Computed values

At the mBEEF level, BaSrRu2Te2O12 (C2) (remark: doubtful: it includes the strain energy of another functional's geometry) shows an energy relative to the composition-weighted average of SrRuTeO₆ and BaRuTeO₆ in their P312 forms of 6.127 meV/atom.